DFT results

We ran r2SCAN on MgHfO3 (space group R-3) and found that its electronic contribution to the dielectric constant from r2SCAN is 3.71. When a Hf2Se(0001) slab (space group P6_3/mmc) is calculated with RPBE, the H adsorption energy (RPBE) is -1.00 eV, the S adsorption energy (RPBE) is -2.45 eV and the RPBE adsorption energy of H relative to that of S is 1.46 eV. When interstitial Li in antiperovskite Sc3InN (space group Pm-3m) is calculated with r2SCAN, the binding energy for single-Li insertion is -3.22 eV, the insertion voltage for a single Li atom is -3.22 V, the effective volume of one added lithium atom is 11.3 Å³ and the change in total cell magnetisation on addition of one lithium atom is 0.00 μ_B. We ran r2SCAN on RuN2 (space group Pnnm) and found that its total magnetic moment per atom is 0.00 μ_B/atom.